Computed values

Crystal & Space group & System & Method & Remark & Result \\
\hline
the gas-phase dissociative electron attachment e⁻ + TeH(NCO) → Te(NCO)⁻ + H & - & - & B2GP-PLYP-D3(BJ)//ωB97X-D3(BJ) & not checked against measurements & thermochemical onset at 0 K 0.05 eV \\
amorphous Si3N4 with surface densities of 4.3 NH2 and 4.3 NH per nm² & - & reaction C3H4F3S* → C3H3F3 + S* + H* at a full inhibitor layer of CF3C2H4SH (bound by CF3C2H4SH + NH2* → C3H4SF3* + NH3; 3.4 per nm²), A = 1.16 nm² per cell & transition-state theory on rev-vdW-DF2//r2SCAN+rVV10 & r2SCAN+rVV10 missed its lab check on layers' densities and losses; its edge-sharing tetrahedra may be unusually reactive; one patch of a glass that a learned potential made; the loss may only thin the layer; the slab has a lower form & log10 of the site-normalized net reaction rate in s⁻¹ at 150 °C, with competing channels neglected -7.7; log10 of the site-normalized net reaction rate in s⁻¹ at 250 °C, with competing channels neglected -3.8; log10 of the site-normalized net reaction rate in s⁻¹ at 350 °C, with competing channels neglected -1.1; log10 of the site-normalized net reaction rate in s⁻¹ at 450 °C, with competing channels neglected 0.9 \\
cyclo[C(C(CH2)2)CHCHC(CH3)CHCH](ads) + O(ads) → cyclo[C(C(CH2)2)CCHC(CH3)CHCH](ads) + OH(ads) on Ru(10-15) & - & - & RPBE//rev-vdW-DF2 & not checked against measurements & reaction energy with each species adsorbed separately 0.57 eV \\
[As(C4H3O6)(OH)3]- (solvent: water) & - & octahedral, singlet, ligand bound by 2 alcohol O and 1 carboxyl O, protonated at carboxyl O; ligand, in any protonation state: L-tartrate & ωB97M-V/SMD//B3LYP-D4 with 12 explicit outer waters & - & net intrinsic atomic orbital charge of the outer-sphere water molecules -0.16 e \\
individual Ag atom on a free-standing 1H-WSe2 monolayer in which O occupies one Se site of the upper Se plane & - & - & RPBE on r2SCAN+rVV10 geometries & the same calculation in r2SCAN+rVV10 missed its lab check & Eb at the lowest-energy site, relative to the free atom (positive = bound) -0.01 eV; transition-state energy for penetration relative to the free atom 5.09 eV; energy relative to an adatom on the pristine sheet at its deepest site 0.08 eV; transition-state energy for passing through the sheet, relative to an adatom on the pristine sheet 5.16 eV \\
free-standing Hf0.5Zr0.5O2 slab (parent phase: polar orthorhombic Pca21, orientation: (001), cation layers: 6) & - & polar axis c, Hf and Zr in alternate planes, with 2 × (O added as a peroxide) on each face per 26 Å² cell, faces named by its polarization as cut & HSE06 on r2SCAN+rVV10 geometries & not checked against measurements; the film left that phase as it relaxed, and what it became depends on the search; rough, as the bare film leaves this phase & adsorption energy per O atom as peroxide, relative to the bare film and O2 (negative if favorable) 0.497 eV \\
zinc blende AlN with Sc on 33.3% of the cation sites & - & stress-free, one quasi-random Al32Sc16N48 cell & HSE06 on r2SCAN+rVV10 geometries & this method missed its lab check & calculated VBM–CBM gap (counting any defect levels) 4.07 eV \\
the gas-phase ion-pair formation e⁻ + SnCl(NH2) → SnCl⁺ + NH2⁻ + e⁻ & - & - & PBE0-D3(BJ)//ωB97X-D3(BJ) & not checked against measurements & thermochemical onset at 0 K 9.82 eV \\
Al1 Ni2 Ta1 & Fm-3m & - & RPBE + Boltzmann transport & the same calculation in r2SCAN missed its lab check; the lattice has imaginary phonons at 295 K in one or more functionals; the mean free path is too short for Boltzmann transport to be reliable & electron mean free path at 295 K, ρλ/ρph 1.99 nm; current-weighted average mean free path of electrons at 295 K 2.32 nm \\
the first intermediate in the aqueous cleavage of the Si-N bond of Si(NH2)3-NHSi(NH2)3 (a cluster model of silicon nitride) by water & - & 3 further explicit waters, in pure water, associative path; at this point: adduct & B3LYP-D4/C-PCM & - & length of the Si–N bond to the leaving group 1.751 Å; silicon–oxygen distance in the new bond 1.728 Å; angle between the newly bound group and the leaving group at the reaction center 97 deg \\
a Ge dangling bond (backed by two Ge and one O) near the interface of Al2O3 on Ge(001) & - & 0.9 Å into the Ge from interface 1, the upper (001) face of Ge against Al2O3, total charge +1, reaction: Ge-H + H in a bond of the channel → bare Ge + H2 & r2SCAN & one path at one site in one model; only H's modes are counted; not checked against measurements & zero-point vibrational energy (ZPVE) correction to the forward barrier height, with H -0.096 eV; ZPE correction to the forward barrier (D) -0.068 eV; zero-point energy correction to the reverse barrier for hydrogen -0.058 eV; ZPVE correction to the reverse reaction barrier with D -0.041 eV; ZPE correction to the reaction energy (H) -0.038 eV; ZPE correction to the reaction energy (D) -0.027 eV \\
gas-phase dissociation FeCpMe(CO)⁺ → FeMe(CO) + Cp⁺ & - & - & ωB97M-V//ωB97X-D3(BJ) & not checked against measurements; a ground state's spin is unsure & dissociation energy (T = 0 K) 4.16 eV \\
wurtzite AlN with Sc on 37.5% of the cation sites & - & stress-free, one quasi-random Al30Sc18N48 cell & r2SCAN+rVV10 & - & a-axis lattice parameter 3.281 Å; c-axis length 5.001 Å \\
bare Cu(111) & - & reaction HfI4 → HfI3* + I* at a full inhibitor layer of acetic acid (bound by AcOH → C2H3O2* + ½ H2; 6.7 per nm²), 1.48 nm² cell, gas at 10 Pa & transition-state theory on r2SCAN+rVV10 & not checked against measurements; a higher saddle may lie on the way; from a constrained structure, not a true saddle; the inhibitors move aside, over an unknown barrier; the top may be a constrained point on the way into the layer; with estimated vibrations & log10 of the site-normalized net reaction rate in s⁻¹ at 150 °C, with competing channels neglected -4.3; log10 of the site-normalized net reaction rate in s⁻¹ at 250 °C, with competing channels neglected -3.9; log10 of the site-normalized net reaction rate in s⁻¹ at 350 °C, with competing channels neglected -3.6 \\
HfO2 (polar orthorhombic Pca2₁) doped with Sc on 12.5% of the cation sublattice and charge-balanced by vacancies on 3.12% of O sites & - & biaxially strained (-2%) (111) film, one Hf28Sc4O62 special quasi-random supercell, monodomain state, direction 1 the long axis and direction 3 the polar axis, with P measured from fluorite & PBEsol & not checked against measurements & stress-form piezoelectric constant (e33) -0.92 C/m2; stress-form piezoelectric constant (e31) -0.30 C/m2; stress-form piezoelectric constant (e32) -1.21 C/m2; stress-form piezoelectric constant (e15) 0.13 C/m2; stress-form piezoelectric constant (e24) 0.65 C/m2 \\
trivalent silicon center (nearest neighbors: two Si, one O) near the interface in HfO2/Si(001) with an interfacial layer of nitrided SiO2 & - & 0.4 Å into the Si from interface 1, the upper (001) face of Si against SiO2, total charge 0, reaction: Si• + H2 → Si-H + H & HISS + transition-state theory with a kT/h prefactor & one path at one site in one model; the released atom ends up bonded, not free; the same calculation in HSE06 missed its lab check & log10 of the ZPE-corrected forward rate constant in s⁻¹ at 125 °C 3.7; log10 of the ZPE-corrected forward rate constant in s⁻¹ at 400 °C 7.7 \\
gas-phase negative ion formation via e⁻ + HfOBr2 → HfBr2⁻ + O & - & - & r2SCAN-D4//ωB97X-D3(BJ) & not checked against measurements & thermochemical onset at 0 K 6.21 eV \\
H_i near the a-HfO2/a-In2O3 interface & - & 1.7 Å from interface 2 in a-In2O3, bonded to 1 O for q = +1 and to 2 In for q = -1, EF at the VBM of a-In2O3, relative to H2 molecules & r2SCAN & one site in one model; not checked against measurements & ΔHf (q = +1) -2.93 eV; ΔHf (q = -1) 3.02 eV \\
pristine monoclinic HfO2(-111) & - & one impact of a neutral 25 eV H atom, incidence ⊥ surface, O 0.80 Å off the incident axis at depth 1.2 Å, Hf 1.59 Å off it at depth 1.2 Å, slab T = 0 K, depth from the top host atom (+ below, − above) & r2SCAN molecular dynamics & one trajectory, not a mean & E_kin of the slab at 0.1 fs 0.00 eV; E_kin of the slab at 1 fs 0.00 eV; E_kin of the slab at 1.9 fs 0.00 eV; E_kin of the slab at 2.9 fs 0.00 eV; E_kin of the slab at 3.8 fs 0.00 eV; E_kin of the slab at 4.7 fs 0.03 eV \\
the gas-phase dissociative ionization e⁻ + B(CO) → B + CO⁺ + 2 e⁻ & - & - & r2SCAN-D4//ωB97X-D3(BJ) & not checked against measurements & thermochemical onset at 0 K 15.75 eV \\
gaseous InMe2(NH2)⁺ & - & doublet, cation of: amidodimethylindium & ωB97X-D3(BJ) & - & In–C distance (center to ligand) 2.093 Å; distance between In and N 2.397 Å; angle between two In–C bonds 163 deg; angle between the In–C and In–N bonds 98 deg \\
InF3(01-12) & - & reaction In(OCH3)* + F* + CH3OH(g) → In(OCH3)2* + HF(g) at a top In atom (originally bonded to 6 F), 1.17 nm² cell & HSE06-D3(BJ)//r2SCAN+rVV10 & not checked against measurements & ΔE of ligand uptake 0.21 eV \\
gaseous AlH(OSiH3) & - & name: hydrido(siloxo)aluminium & ωB97M-V without VV10//ωB97X-D3(BJ) & - & net dipole moment 0.87 D \\
asymmetric coincidence boundary in fcc Rh (Σ27, 35.4°, (1 -4 1)∥(-11 -4 5)) with an O interstitial & - & site ranked 18 of 146 by stability with a machine-learned interatomic potential (1 = most stable), 1.09 solute atoms/nm² & LAK + Landauer transport & the same calculation in r2SCAN missed its lab check on pure metals' clean boundaries & RA_doped − RA_clean 0.019 fΩ m²; areal resistance 0.452 fΩ m²; mean electron reflectance with the (1 -4 1) grain as the incident side 52.0 %; mean electron reflectance with the (-11 -4 5) grain as the incident side 51.6 %; G/A (Landauer) 1.146 ×10¹⁵ S/m² \\
surface decomposition of AlH(CH3)I* to Al(CH3)I* + H* on the Al termination of Al3Ti(110) & - & - & RPBE//rev-vdW-DF2 & - & reaction barrier measured from the adsorbed reactant 0.36 eV; TS energy vs. gas-phase reactant -0.85 eV \\
wurtzite GaN with B on 8.33% of the cation sites & - & stress-free, one quasi-random Ga44B4N48 cell & LDA & not checked against measurements & thickness-mode electromechanical coupling coefficient kt² 1.1 % \\
oxygen-deficient Y-doped rutile TiO2 (2 Ti-site Y and 1 O vacancy in 8 f.u.) & - & (101) epilayer commensurately strained on MoO2, most stable atomic arrangement identified, sp. gr. P1, crystallographic axes of ideal rutile & r2SCAN+rVV10 & not checked against measurements; undoped rutile TiO2 comes out much too soft; includes local shifts around the defects & average polar displacement of Ti along a 0.080 Å; average polar displacement of Ti along b 0.087 Å; mean polar displacement Δ_Ti along c 0.001 Å; ionic polarization calculated from formal charges 10.4 μC/cm² \\
amorphous Ta2O5 surface bearing 4.7 OH groups per nm² & - & reaction Si(nPr)(OMe)3 → Si(nPr)(OMe)2* + OMe* (Si(nPr)(OMe)3 = trimethoxy(propyl)silane), 10 Pa gas pressure, 1.27 nm² cell & transition-state theory on optB88-vdW//r2SCAN+rVV10 & r2SCAN+rVV10 missed its lab check on sticking probabilities; one patch of a glass that a learned potential made; the product can fall back, so it assumes a further step that takes 1 s; the slab has a lower form & log10 of the site-normalized net reaction rate in s⁻¹ at 150 °C, with competing channels neglected 0.0; log10 of the site-normalized net reaction rate in s⁻¹ at 250 °C, with competing channels neglected -1.8; log10 of the site-normalized net reaction rate in s⁻¹ at 350 °C, with competing channels neglected -4.2; log10 of the site-normalized net reaction rate in s⁻¹ at 450 °C, with competing channels neglected -5.9 \\
gas-phase reaction InMe2(iPr-amd) → InMe2 + iPr-amd & - & iPr-amd: N,N'-diisopropylacetamidinato & a collision-limit estimate on ωB97M(2)//PBE0-D3(BJ) & not checked against measurements & log10 k∞ (s⁻¹), upper bound, 200 °C -20.9; log10 k∞ (s⁻¹), upper bound, 300 °C -13.6; log10 k∞ (s⁻¹), upper bound, 400 °C -8.5 \\
cubic BN & - & copper in an interstitial position, charge state +1, free-carrier scattering neglected & HSE06 (partly with r2SCAN force constants) + T-matrix and Boltzmann transport & the same calculation in r2SCAN missed its lab check on dopants that give free carriers; the defect's scattering is probably a little low; may not be converged in the phonon mesh; rough, as it's largely extrapolated to long waves; from a small supercell, whose images affect the defect strongly & kL (300 K, defect conc. 1e21 cm⁻³) 51.5 W/mK \\
hydroxylated α-cristobalite SiO2(101) with 4.9 single silanols per nm² & - & reaction O-Zr(C5H5)(NMe2)2* → O-ZrH(C5H5)(NMe2)* + MeN=CH2 (β-hydride elimination; following O-H* + ZrCp(NMe2)3 → O-Zr(C5H5)(NMe2)2* + HNMe2; the grafted Zr is bonded to one O of the surface), A = 1.63 nm² per surface cell & rev-vdW-DF2//r2SCAN+rVV10 & not checked against measurements & activation energy barrier (Ea) 1.90 eV; reverse activation energy from the adsorbed products 0.29 eV; overall energy barrier including desorption (largest rise from any state to a later one) 2.29 eV \\
acid attack by aqueous H3O⁺ on Si(OCH3)2(CH2CH2CH3)-OCH3 that hydrolyzes its Si-O bond & - & associative pathway, 3 additional explicit waters, etchant concentration 1 mol/L & PBE0-D3(BJ)/SMD//B3LYP-D4 & this method missed its lab check; probably too high, as the hydronium must stay beside the bond & Gibbs free energy barrier at 25 °C (largest rise from the reactants or any preceding minimum) 90.3 kJ/mol; log10 of the pseudo-first-order Eyring rate constant per bond in s⁻¹ at 25 °C and 1 mol/L etchant -3.0 \\